DFT results

When the band of the bend of OH bonded to Si (mixed with the Si-O stretch of OH bonded to Si; one mode per cell) at the reacting site before the step O-HfBr3* + H2S → O-HfBr2(SH)* + HBr (earlier: HfBr4 binds at O-H and loses Br as HBr) on α-cristobalite SiO2(101) surface with 4.9 single silanol groups per nm² (cell area 1.6 nm²) is calculated with GGA-PBEsol (remark: not checked against measurements; rough, from few k-points), the in-plane IR intensity per cell (x + y) is 200 km/mol.